DFT results

Formula	Space group	Functional	Result
Fr₄ZrSe₄	No. 121	r2SCAN+rVV10	m_e* (DOS) 0.43 m_0; N_C (300 K) 7e+18 per cm³; CB1–CB2 separation 0.46 eV; m_h* 2.5 m_0; m_h* (DOS) 5.0 m_0; valence band effective density of states N_v at 300 K 2.8e+20 per cm³
Ti3Cu2Al	P4/mmm	r2SCAN	saturation magnetisation μ_0M_s 0.11 T; spin polarization P at the Fermi energy 7 %
Y₆GaSe₅	No. 12	r2SCAN	elastic constant C44 63.2 GPa; elastic constant C55 63.5 GPa; elastic constant C66 47.5 GPa; elastic constant C15 -21.2 GPa; elastic constant C25 21.1 GPa; elastic constant C35 0.5 GPa
K2MoS4	Pnma	r2SCAN+rVV10	occupation n_3p per K atom 6.0; mean energy of the filled potassium 3p states measured from the valence band edge -12.89 eV; occupation n_4d per Mo atom 4.9; occupation n_3p per S atom 4.6; mean energy of the filled sulfur 3p states measured from the valence band edge -1.88 eV
NaCd₂Zn₂P₃	No. 166	HSE06	calculated minimum direct energy gap 1.06 eV; calculated SOC-corrected band gap 1.04 eV
Li₂MnNpO₆	No. 146	r2SCAN	ΔH_f -2.49 eV atom⁻¹
Co₃Ni₁₃	No. 38	r2SCAN	Co 3d PDOS at E_F (states/eV/Co atom) 1.04; Ni 3d PDOS at E_F (states/eV/Ni atom) 1.26
Co₁₉Si₈B₄	No. 5	r2SCAN	saturation magnetisation μ_0M_s 0.61 T; spin polarization P at the Fermi energy -5 %
PaHTe₂	No. 160	r2SCAN+rVV10	energy separation between the two highest valence bands 0.35 eV
NiCu₄Zn₅	No. 123	r2SCAN	d_NN(Ni–Zn) 2.47 angstrom; d_NN(Cu–Zn) 2.53 angstrom
BiScSbO6	P-31c	r2SCAN	imaginary part of the interband dielectric function at 3 eV 1.5; imaginary part of the interband dielectric function at 5 eV 2.0
Pd₂AgAu₃	No. 123	r2SCAN	Pd 4d PDOS at E_F (states/eV/Pd atom) 0.58; Ag 4d PDOS at E_F (states/eV/Ag atom) 0.034; Au 5d PDOS at E_F (states/eV/Au atom) 0.12
TiAl12	Im-3	r2SCAN	unscreened Drude plasma energy 4.28 eV; lowest volume plasmon energy E_p 15.95 eV; quasi-static Q_LSPR (−ε_1/ε_2) at 633 nm 0.57; α_s (opaque sample) 24 %; daylight transmission at 10 nm thickness 9 %; mean imaginary dielectric constant ε₂ due to interband transitions at wavelengths of 800 to 2500 nm 91
La2AgZn2	C2/m	r2SCAN	imaginary part of the interband dielectric function at 0.5 eV 90; imaginary part of the interband dielectric function at 0.75 eV 64; imaginary part of the interband dielectric function at 1 eV 45; imaginary part of the interband dielectric function at 1.25 eV 34; imaginary part of the interband dielectric function at 1.5 eV 26; imaginary part of the interband dielectric function at 2 eV 17
TlRhVCl₆	No. 149	r2SCAN+U+rVV10	magnetic moment per atom 0.33 μB per atom
AgCuAlF₆	No. 163	HSE06	calculated minimum direct energy gap 3.30 eV